Simulation summary

Formula & Space group & Case & Functional & Remark & DOS within ~0.2 eV of E_F [states/eV per atom] \\
\hline
Mg1 Pd1 Pt1 Zr1 & F-43m & (1 1 0) face, 13.7 Å thick film & r²SCAN & doubtful & 0.617 \\
Ga1 Ni2 S3 & Cc & (0 1 0) face, 16.2 Å thick film & GGA-PBEsol & - & 0.735 \\